DFT results

Formula	Case	Theory	Remark	Result
hydroxylated α-cristobalite SiO<sub>2</sub>(101) (single silanols, 4.9 OH/nm²)	band of the bend of OH bonded to Si (mixed with the Si-O stretch of OH bonded to Si; the higher in wavenumber of 2 such; one mode per cell) at the reacting site after the step O-H* + SiH2I2 → O-SiH2I* + HI, 1.6 nm² cell	PBEsol	such values missed their lab check in r2SCAN+rVV10; the product may have lower forms	harmonic wavenumber 890 cm-1
(0001) face of beta-Si<sub>3</sub>N<sub>4</sub> carrying 6.0 NH<sub>2</sub> sites and 6.0 NH sites per nm²	band of the wag of SiH2 bonded to I and N (one mode per cell) at the reacting site after the step N-H* + SiH2I2 → N-SiH2I* + HI, 1.5 nm² cell	rev-vdW-DF2	such values missed their lab check in r2SCAN+rVV10; the product may have lower forms	harmonic wavenumber 818 cm-1
Si(001)-2×1 with all other surface sites capped by H	gain peak (mostly the Si-H stretch of SiH2 bonded to Cl and Ge) in the infrared difference spectrum (after less before, reacting groups only, field normal to the surface, 20 cm-1 line width) of the step SiH2Cl2(g) → SiH2Cl* + Cl* (at neighbouring atoms of two dimers in one row (bare Ge and bare Ge)), 2.4 nm² cell	r2SCAN+rVV10	the product may have lower forms	harmonic wavenumber 2217 cm-1
(10-10) face of AlN whose topmost Al atoms each carry one NH<sub>2</sub> and whose topmost N atoms each carry one H	band of the N-H stretch of NH bonded to Al and Mo (one mode per cell) at the reacting site after the step N-H* + MoO2Cl2 → N-MoO2Cl* + HCl, 0.9 nm² cell	r2SCAN+rVV10	the product may have lower forms	harmonic wavenumber 3408 cm-1; anharmonic frequency (Morse estimate) 3248 cm-1; harmonic frequency ω of the deuterated analog (D for H) 2488 cm-1
hydroxyl-terminated monoclinic HfO<sub>2</sub>(-111) with 2.3 terminal and 2.3 bridged OH per nm²	band of the rock of CH3 bonded to Si (the lower in wavenumber of 2 such; one mode per cell) at the reacting site after the step O-H* + SiMe2(NMe2)2 → O-SiMe2(NMe2)* + HNMe2, 1.3 nm² cell	rev-vdW-DF2	such values missed their lab check in r2SCAN+rVV10; the product may have lower forms	harmonic wavenumber 715 cm-1
alpha-Al<sub>2</sub>O<sub>3</sub>	nitrogen replacing oxygen paired with an aluminum-site vacancy (N<sub>O</sub>–V<sub>Al</sub>), charge +4, C1 symmetry, local vibrational mode: the 2nd highest of 3, mainly a stretch of O-N	RPBE at r2SCAN's lattice	its lab check passed, but had no case like this	harmonic wavenumber 1147 cm-1
4H-SiC	carbon-on-silicon antisite defect paired with a carbon-on-silicon antisite defect (C<sub>Si</sub>–C<sub>Si</sub>), 4H polytype, charge +2, C1 symmetry, local vibrational mode: the highest of 4 found about its light atoms, mainly a stretch of C-C	r2SCAN	the structure may be metastable in r2SCAN; the structure changed as it relaxed; further local modes may be missing	harmonic wavenumber 1074 cm-1; harmonic wavenumber for ¹²C → ¹³C isotopic substitution at both C sites of the defect 1052 cm-1; harmonic wavenumber for ¹²C → ¹³C substitution at a site 1.50 Å from the C atom of the defect 1058 cm-1
(OH + H)/Ge(100)-(2×1) with one pair on every dimer and all pairs oriented alike along the row	band of the torsion of OH bonded to Ge (the higher in wavenumber of 2 such; one mode per cell) at the reacting site after the step O-H* + SiMe3(NMe2) → O-SiMe3* + HNMe2, 1.3 nm² cell	rev-vdW-DF2	the product may have lower forms	harmonic wavenumber 487 cm-1